compound & theory & remark & result \\
\hline
NbB2(11-20)/Cu3Al(021) & r2SCAN+rVV10 & - & interface separation energy 2.99 J/m²; smallest cross-interface atomic separation 2.00 Å; contact potential difference -0.0302 eV \\
LaMg(100)/tetragonal BaTiO3(100) & r2SCAN+rVV10 & this method failed a lab check: work of separation & interface separation energy 3.52 J/m² \\